First-principles data

asymmetric 27.8° grain boundary (2 -8 7)/(-10 4 1) (Σ13) in CsCl-type NiAl by RPBE (remark: not checked against measurements) -> GBE 1.12 J m⁻²
polar orthorhombic (Pca21) ZrO2 with C on 6.25% of the cation sites, stress-free, one quasi-random Zr30C2O64 cell by DFT-r2SCAN -> average low-frequency dielectric constant at constant strain 24.4, static dielectric constant along the long a axis at fixed strain 21.1, constant-strain static dielectric constant, b-axis component 24.8, εcc(0) at fixed strain, c being the polar axis 27.4
elementary step MoONCl* → MoON* + Cl* on β-Mo₂N(001) (Mo/N termination) by harmonic transition-state theory on RPBE//rev-vdW-DF2 -> log10(kf/s⁻¹) at 200 °C 3.3, log10(kf/s⁻¹) at 300 °C 4.9, log10(kf/s⁻¹) at 400 °C 6.0, log₁₀(k_−1/s⁻¹), reverse step, per site with θ = 1 for each reacting adsorbate, T = 300 °C 10.6
InP (F-43m, cubic), P-site S at the (111) ISF, charge +1, relative to its site in the bulk on the polar fault's lower-energy side by HSE06 on r²SCAN geometries (VASP) (remark: not checked against measurements; uncertain by about 0.005 eV from the potential step across the fault) -> relative defect energy ΔE at a hexagonal (h) site 0.4 Å from the fault mid-plane towards the anion-polar face 0.009 eV, site energy at 3.0 Å from the fault center toward the cation face (hexagonal stacking) -0.008 eV